Simulation summary

With r²SCAN, we obtain for Al on Hf's site next to N on O's site in monoclinic HfO2 (space group P21/c) (charge +3, at a 3-fold site of O, C1 symmetry, atom: the defect's N, with 2 O, 1 Al and 1 Hf as neighbours) an on-site force constant (stiffest axis, with all other atoms held) of 51.4 eV/Å², an on-site force constant (middle axis, with all other atoms held) of 32.2 eV/Å² and an on-site force constant (softest axis, with all other atoms held) of 8.63 eV/Å².

With r²SCAN, we obtain for interstitial N in HfZrO4 (space group Pc) (polar orthorhombic phase, Hf and Zr in alternate (001) planes, charge -1, at a 3-fold site of O, C1 symmetry, atom: the defect's N, with 1 O, 2 Zr and 1 Hf as neighbours) an on-site force constant (stiffest axis, with all other atoms held) of 26.3 eV/Å², an on-site force constant (middle axis, with all other atoms held) of 20.1 eV/Å² and an on-site force constant (softest axis, with all other atoms held) of 12.1 eV/Å².

With r²SCAN, we obtain for the B_Si–S_Si center in diamond cubic Si (space group No. 227) (charge 0, C3v symmetry, atom: the defect's S, with 3 Si as neighbours) an on-site force constant (stiffest axis, with all other atoms held) of 8.70 eV/Å², an on-site force constant (middle axis, with all other atoms held) of 8.40 eV/Å² and an on-site force constant (softest axis, with all other atoms held) of 4.43 eV/Å².

Calculations on the Al_Y–H_i center in cubic Y2O3 (space group No. 206) (charge +1, C1 symmetry, atom: the defect's Al, with 4 O and 1 H as neighbours) with r²SCAN (remark: the structure may be metastable in r2SCAN) yield an on-site force constant (stiffest axis, with all other atoms held) of 21.8 eV/Å², an on-site force constant (middle axis, with all other atoms held) of 21.1 eV/Å² and an on-site force constant (softest axis, with all other atoms held) of 17.2 eV/Å².

Calculations on the F_i–F_i center in 4H-SiC (space group No. 186) (4H polytype, charge 0, C1 symmetry, atom: the defect's F nearest to Si, with 3 Si and 1 F as neighbours) with r²SCAN yield an on-site force constant (stiffest axis, with all other atoms held) of 19.2 eV/Å², an on-site force constant (middle axis, with all other atoms held) of 13.7 eV/Å² and an on-site force constant (softest axis, with all other atoms held) of 11.0 eV/Å².

With r²SCAN, we obtain for a N_i center in beta-Si3N4 (charge +2, Cs symmetry, atom: the defect's N, with 1 N and 1 Si as neighbours) an on-site force constant (stiffest axis, with all other atoms held) of 114.9 eV/Å², an on-site force constant (middle axis, with all other atoms held) of 5.85 eV/Å² and an on-site force constant (softest axis, with all other atoms held) of 5.55 eV/Å².

With r²SCAN, we obtain for interstitial H next to interstitial H in wurtzite ZnO (space group P63mc) (charge 0, C3v symmetry, atom: the other of the defect's two H, with 1 H as neighbours) an on-site force constant (stiffest axis, with all other atoms held) of 35.3 eV/Å², an on-site force constant (middle axis, with all other atoms held) of 1.24 eV/Å², an on-site force constant (softest axis, with all other atoms held) of 1.23 eV/Å² and a harmonic zero-point energy with H less that with D of 63 meV.

With r²SCAN, we obtain for Hf on Zr's site next to interstitial O in monoclinic ZrO2 (space group P21/c) (charge +2, C1 symmetry, atom: the defect's O, with 2 O and 2 Zr as neighbours) an on-site force constant (stiffest axis, with all other atoms held) of 24.1 eV/Å², an on-site force constant (middle axis, with all other atoms held) of 14.6 eV/Å² and an on-site force constant (softest axis, with all other atoms held) of 6.94 eV/Å².

Calculations on the Mg_Al–H_i center in α-Al2O3 (space group No. 167) (charge +2, C1 symmetry, atom: the defect's H, with 1 O as neighbours) with r²SCAN yield an on-site force constant (stiffest axis, with all other atoms held) of 34.2 eV/Å², an on-site force constant (middle axis, with all other atoms held) of 5.67 eV/Å², an on-site force constant (softest axis, with all other atoms held) of 3.84 eV/Å² and a harmonic zero-point energy with H less that with D of 94 meV.

Calculations on the Zr_Si–O_i center in α-quartz SiO2 (space group No. 154) (charge -2, C1 symmetry, atom: the defect's O, with 1 Si and 1 Zr as neighbours) with r²SCAN (remark: further local modes may be missing) yield an on-site force constant (stiffest axis, with all other atoms held) of 38.2 eV/Å², an on-site force constant (middle axis, with all other atoms held) of 9.33 eV/Å² and an on-site force constant (softest axis, with all other atoms held) of 5.98 eV/Å².

Calculations on the Al_In–C_O center in c-In2O3 (charge +2, C1 symmetry, atom: the defect's Al, with 3 O, 1 C and 2 In as neighbours) with r²SCAN (remark: the structure may be metastable in r2SCAN) yield an on-site force constant (stiffest axis, with all other atoms held) of 31.4 eV/Å², an on-site force constant (middle axis, with all other atoms held) of 28.4 eV/Å² and an on-site force constant (softest axis, with all other atoms held) of 18.7 eV/Å².

With r²SCAN, we obtain for Li on Ga's site next to interstitial Li in wurtzite GaN (space group P63mc) (charge -1, Cs symmetry, atom: the defect's Li with the shorter distance to its nearest N, with 4 N and 1 Li as neighbours) (remark: further local modes may be missing) an on-site force constant (stiffest axis, with all other atoms held) of 13.4 eV/Å², an on-site force constant (middle axis, with all other atoms held) of 3.71 eV/Å² and an on-site force constant (softest axis, with all other atoms held) of 2.27 eV/Å².